Simulation summary

Q: What does ωB97M-V//r2SCAN+rVV10 give for the reaction C4H7O2* + H* → nPrCOOH at a full inhibitor layer of butanoic acid (bound by nPrCOOH + OH* → C4H7O2* + H2O; 0.7 per nm²) on methylated amorphous SiO₂ with 2.8 Si-CH₃/nm² and 1.4 OH/nm² (model of SiOCH) (1.45 nm² cell) (remark: r2SCAN+rVV10 missed its lab check on layers' densities and losses; one patch of a glass that a learned potential made; the products lie above the transition state; the saddle may be that of another motion; the slab may have a lower form)?
A: The activation barrier is 0.65 eV.

Q: What does HSE06-D3(BJ)//r2SCAN+rVV10 give for the etch step (*Si)GeH3 + HF(g) + H2O(g) → *SiH + GeH3F(g) + H2O(g) (HF breaking the last Ge-Si back bond, with H2O as the proton's relay) on Si(111):H (1 H per top Si) (1.15 nm² cell) (remark: r2SCAN+rVV10 missed its lab check on barriers; the saddle covers only part of the step)?
A: The ΔE‡ relative to the adsorbed reactants is 1.96 eV, the relative TS energy (separated reactants = 0) is 1.28 eV and the reverse barrier from the adsorbed products is 1.61 eV.